{"compound": "bilayer of GaSe-type In2SeTe (Se-In-In-Te from the bottom) on GaSe-type In2SeTe (Te-In-In-Se from the bottom) midway between AbbA BccB and AbbA CaaC stacking", "system": "anion positions in capital letters, lowest atomic plane first", "method": "r2SCAN+rVV10", "remark": "not checked against measurements", "total energy minus that of the AbbA BccB stacking sequence [meV per unit cell]": 25.08, "interlayer separation measured between the facing planes of atoms [angstrom]": 3.205}
{"compound": "bilayer of GaSe-type Ga2SSe (Se-Ga-Ga-S from the bottom) on GaSe in AbbA CaaC stacking", "system": "stacking listed bottom to top, anions in uppercase, layers strained to a common in-plane lattice constant", "method": "DFT-LDA", "remark": "not checked against measurements", "total energy minus that of the AbbA BccB stacking sequence [meV per unit cell]": -0.51, "interlayer separation measured between the facing planes of atoms [angstrom]": 3.122, "electrostatic potential jump from the vacuum below to the vacuum above [mV]": -193.0, "interlayer shear phonon frequency with the layers treated as rigid [cm^-1]": 14.3, "interlayer breathing mode of rigid layers [cm^-1]": 25.7}
{"compound": "a bilayer of GaSe-type Ga2SSe (S-Ga-Ga-Se from the bottom) on GaSe-type Ga2SSe (Se-Ga-Ga-S from the bottom) in AbbA AbbA stacking", "system": "sites lettered from the bottom, anions in capitals", "method": "HSE06-D3(BJ) on r2SCAN+rVV10 geometries", "remark": "not checked against measurements; sensitive to the layer spacing, which this method didn't relax", "total energy minus that of the AbbA BccB stacking sequence [meV per unit cell]": 99.34}
{"compound": "a parallel bilayer of GaSe-type AlS midway between AbbA BccB and AbbA CaaC stacking", "system": "sites lettered from the bottom, anions in capitals", "method": "r2SCAN+rVV10", "remark": "not checked against measurements", "total energy minus that of the AbbA BccB stacking sequence [meV per unit cell]": 11.37, "interlayer separation measured between the facing planes of atoms [angstrom]": 3.365}
{"compound": "bilayer of GaSe-type In2SSe (S-In-In-Se from the bottom) midway between AbbA BccB and AbbA CaaC stacking", "system": "anion positions in capital letters, lowest atomic plane first", "method": "HSE06-D3(BJ) on r2SCAN+rVV10 geometries", "remark": "not checked against measurements; sensitive to the layer spacing, which this method didn't relax", "total energy minus that of the AbbA BccB stacking sequence [meV per unit cell]": 28.43}